With DFT (r2SCAN), we obtain for the (110) surface plane of MgH4C4O6 in C2/c, #15 (outermost layer H, subsurface O, from the bulk band edges) an E_vac − E_CBM of 2.60 eV. With DFT (r2SCAN), we obtain for MnP-type ZrTe in Pnma a computed band gap with SOC of 0.00 eV. Calculations on a phosphorus-on-gallium antisite defect (P(Ga)) in ordered Ga0.25Al0.75P in P-43m, #215 with hybrid DFT (HSE06) yield a (2+/+) charge transition level above the VBM of 1.25 eV, a (2+/+) charge transition level below the CBM of 1.07 eV, a (+/0) charge transition level above the VBM of 1.60 eV, a (+/0) charge transition level below the CBM of 0.71 eV, a (0/-) charge transition level above the VBM of 2.11 eV and a (0/-) charge transition level below the CBM of 0.20 eV. Calculations on the (101) surface of HfRhCu2 in I4/mmm (ending in Hf over Cu) with DFT (r2SCAN) yield an E_vac − EF of 3.23 eV.